DFT results

According to LDA, NbTi<sub>2</sub>C<sub>2</sub>Si (space group P-6m2) has an energy of formation of -0.8 eV/atom.